Computed values

Hf2Pd3Au4 [C2/m, No. 12] by DFT-PBEsol → density of states within about 0.2 eV of the Fermi level 0.315 states/eV per atom
Ti2MoGa2 [P4/mbm] by PBEsol+SOC → density of states within about 0.2 eV of the Fermi level 0.667 states/eV per atom
ordered LaPd2Ga0.5Al1.5 [P-4m2, No. 115], -3.6% [001] uniaxial strain, lateral dimensions fixed by DFT (r2SCAN) → density of states within about 0.2 eV of the Fermi level 0.550 states/eV per atom, uniaxial stress, positive in tension -5.466 GPa
Pd3S [Cmcm, No. 63], +2% biaxial strain parallel to (010) by r²SCAN-L → density of states within about 0.2 eV of the Fermi level 0.436 states/eV per atom
HfIr [Pm-3m, No. 221], with the lattice vectors of TiIr by DFT (r2SCAN) → density of states within about 0.2 eV of the Fermi level 0.756 states/eV per atom, mean Fermi velocity 6.925 10⁵ m/s
Lu4PdPtN4 [Cmmm, No. 65] by hybrid DFT (HSE06) → density of states within about 0.2 eV of the Fermi level 0.037 states/eV per atom
TiRuNi3Ga3 [Amm2, No. 38] by OFR2 → density of states within about 0.2 eV of the Fermi level 0.633 states/eV per atom
Ti3Ag3Pd2 [R-3m, No. 166] by PBEsol+SOC → density of states within about 0.2 eV of the Fermi level 1.184 states/eV per atom, largest spin moment on one atom 0.167 μB, largest orbital moment on one atom, in size 0.004 μB
V5MoC4 [P4/m, No. 83] by SCAN → density of states within about 0.2 eV of the Fermi level 0.449 states/eV per atom
Hf2Ni3Cu3 [R32], on the lattice of Ti2Ni3Cu3 by SCAN+rVV10 → density of states within about 0.2 eV of the Fermi level 0.405 states/eV per atom
Ca2PdAu3Ga2 [P3m1] by LAK → density of states within about 0.2 eV of the Fermi level 0.442 states/eV per atom
Sb [Pm-3m] by r²SCAN+rVV10 → density of states within about 0.2 eV of the Fermi level 0.470 states/eV per atom, mean Fermi velocity 16.20 10⁵ m/s